Computed values

Task: estimate the N12 result for a sheet of WReS3Se.
Answer: density of states within about 0.4 eV of the Fermi level 0.412 states/eV per atom

Q: What does DFT (LDA) give for a Ga dopant on a Ta site in hexagonal ditantalum nitride in P-31m (16.7% Ga substitution)?
A: The density of states within about 0.4 eV of the Fermi level is 0.354 states/eV per atom.

Task: estimate the DFT-r2SCAN result for a neutral Zn vacancy defect in SrZn2InGa in I4mm (25-atom host supercell).
Answer: density of states within about 0.4 eV of the Fermi level 0.386 states/eV per atom

Task: estimate the BEEF-vdW result for a neutral Ni vacancy defect (site 1 of 4) in La3YNi8 in Cm (36-atom host supercell).
Answer: density of states within about 0.4 eV of the Fermi level 0.715 states/eV per atom